Calculated properties

compound & system & theory & remark & average length of the C–Si bonds anchoring the molecules to the surface [angstrom] & average length of the N–Si bonds anchoring the molecules to the surface [angstrom] & mean fragment charge (Bader) for the largest adsorbed piece of a molecule [e] & shift in the slab cell's dipole moment on inhibitor coverage, relative to the uninhibited surface (positive end towards vacuum counted as positive) [e Å] \\
\hline
bare NiSi(010), in the setting Pnma, whose b is the shortest axis & full inhibitor layer of (dimethylamino)trimethylsilane (bound by SiMe3(NMe2) → SiC5H14N* + ½ H2), 1.13 nm² cell, 0.9 molecules per nm² & r2SCAN+rVV10 & another form might fill its gaps; the full layer is bonded otherwise than a lone molecule; the slab has a lower form & 1.90 & 2.02 & -0.77 & 0.94 \\